Computed values

formula & space group & theory & result \\
\hline
Co₂TaTe₃ & P2₁/m, #11 & r2SCAN+rVV10 & per-atom electron population of the occupied Te(5p) states 4.3; centre of gravity of the occupied Te 5p states with respect to the Fermi energy -3.62 eV \\
SrMgAu & Pnma, #62 & r²SCAN & enthalpy of formation -0.6 eV atom⁻¹ \\
LaMnNi3Al & P-6m2 & r²SCAN & density ρ 7.03 g/cc \\
Fe₂Ni₅ & C2/c, #15 & r²SCAN & logarithmic volume derivative of the magnetic moment 0.62; bulk modulus 197 GPa \\